Q: What does r²SCAN give for the Ti_{Hf}-Mg_{Hf} associate in m-HfO₂ (net charge 0 e)?
A: The Bader charge of one Hf atom 4.0 Å from the defect center is 2.65 e, the Bader charge of one Hf atom 4.4 Å from the defect center is 2.65 e and the Bader charge of one Hf atom 5.1 Å from the defect center is 2.66 e.

Q: What does r²SCAN give for the O_{N}-Hf_{Al} associate in AlN (charge -2, atom: Hf with 1 O at 2.09 Å and 3 N at 2.12 to 2.15 Å, part of the defect)?
A: The Hf Bader charge q (ground state) is 1.32 e.

Task: estimate the r2SCAN on r2SCAN+rVV10 geometries result for a Hf atom (in C8H25HfN4; bonded to 4 N, and to 2 O of the surface) of reacted Hf(NMe2)4 (turned into C8H25HfN4 (with H from the slab, on In and O)) on bixbyite (Ia-3) In₂O₃ with a hydroxylated (111) face carrying bridging OH at an areal density of 3.4 nm⁻² (areal coverage of 0.56 per square nanometer) (remark: other products may be lower).
Answer: ground-state q_Bader(Hf) 2.51 e, Bader charge of Hf with the core hole (hole charge included) 2.53 e and core-hole-induced increase in the adsorbate's Bader electron count (overestimates CT) 0.32

Q: What does r2SCAN on r2SCAN+rVV10 geometries give for a Hf atom (bonded to 4 Cl, and to C of the surface) of intact adsorbed HfCl4 on bare diamond(100), with symmetric dimers (2×1) (areal coverage of 0.99 per square nanometer) (remark: a lower magnetic state wasn't used; less sure, as electrons probably drifted into a level that the hole pulls down)?
A: The Bader charge of Hf with the core hole (hole charge included) is 2.23 e and the core-hole-induced increase in the adsorbate's Bader electron count (overestimates CT) is 0.44.

Task: estimate the r2SCAN on r2SCAN+rVV10 geometries result for a Hf atom (in C2H3Cl2HfO2; bonded to 2 O and 2 Cl, and to 2 O of the surface) of the adsorbed product of the step O-HfCl3* + AcOH → O-HfCl2(OAc)* + HCl (earlier: HfCl4 binds at O-H and loses Cl as HCl) on (101) surface of α-cristobalite SiO₂ with a single-silanol density of 4.9 nm⁻² (areal coverage of 0.61 per square nanometer) (remark: the product may have lower forms).
Answer: ground-state q_Bader(Hf) 2.56 e, Bader charge of Hf with the core hole (hole charge included) 2.64 e and core-hole-induced increase in the adsorbate's Bader electron count (overestimates CT) 0.29